| compound | case | method | remark | log10 k at 100 °C (high-pressure limit, k in cm³ molecule⁻¹ s⁻¹) | log10 k at 200 °C (high-pressure limit, k in cm³ molecule⁻¹ s⁻¹) | log10 k at 300 °C (high-pressure limit, k in cm³ molecule⁻¹ s⁻¹) | log10 k at 400 °C (high-pressure limit, k in cm³ molecule⁻¹ s⁻¹) |
|---|---|---|---|---|---|---|---|
| the gas-phase abstraction MoO2F2 + H → MoO2F + HF | - | transition-state theory with Eckart tunneling on PW6B95-D3(BJ)//ωB97X-D3(BJ) | not checked against measurements | -18.3 | -16.7 | -15.6 | -14.8 |
| gas-phase protolysis Si(CH3)3(N(CH3)2) + N2H4 → Si(CH3)2(N(CH3)2)(NHNH2) + CH4 | - | transition-state theory with Eckart tunneling on ωB97M-V//ωB97X-D3(BJ) | this method missed its lab check on rates | -42.0 | -36.4 | -32.7 | -30.0 |
| gas-phase reaction HfCpCl3 + SiH3NHSiH3 → Hf(N(SiH3)2)CpCl2 + HCl | second reactant: a molecular model of an imide bridge; surface modeled: silicon nitride | transition-state theory with Eckart tunneling on PBE0-D3(BJ)//ωB97X-D3(BJ) | not checked against measurements | -26.1 | -24.1 | -22.8 | -21.8 |
| the gas-phase reaction Si(CH3)2(N(CH3)2)2 + Si(OH)(OSiH3)3 → Si(OH)(CH3)2(N(CH3)2) + Si(OSiH3)3(N(CH3)2) | second reactant: a molecular model of a lone silanol; surface modeled: silica | transition-state theory with Eckart tunneling on r²SCAN-D4//ωB97X-D3(BJ) | not checked against measurements | -31.0 | -28.6 | -26.9 | -25.6 |
| SiH3N(CH3)2 + SiCl4 → SiH2ClN(CH3)2 + SiHCl3 (gas-phase ligand exchange) | - | transition-state theory with Eckart tunneling on r²SCAN-D4//ωB97X-D3(BJ) | not checked against measurements | -33.4 | -29.5 | -27.0 | -25.3 |
| gas-phase protolysis WH2Cp2 + HI → WH2CpI + CpH | - | transition-state theory with Eckart tunneling on ωB97M-V//ωB97X-D3(BJ) | this method missed its lab check on rates | -26.3 | -23.6 | -21.8 | -20.5 |
| the gas-phase silylation GaF3 + SiH2Cl2 → Ga(SiHCl2)F2 + HF | - | transition-state theory with Eckart tunneling on r²SCAN-D4//ωB97X-D3(BJ) | not checked against measurements | -29.1 | -26.0 | -23.9 | -22.4 |
| Co(CH2CHCH2)(CO)3 + BH3 → CoH(CO)3 + BH2CH2CHCH2 (gas-phase ligand exchange) | - | transition-state theory with Eckart tunneling on PBE0-D3(BJ)//ωB97X-D3(BJ) | not checked against measurements | -19.9 | -18.5 | -17.6 | -16.9 |